DFT results

At the WC level, the rubidium magnesium thallium fluoride RbMgTlF4 (I4mm, tetragonal) shows a calculated band gap of 4.15 eV.

At the PET-OMat-S (machine-learned potential) level, the iron gallium selenide FeGa2Se4 (I-42m, tetragonal) shows a volume of 24.9 Å³ per atom.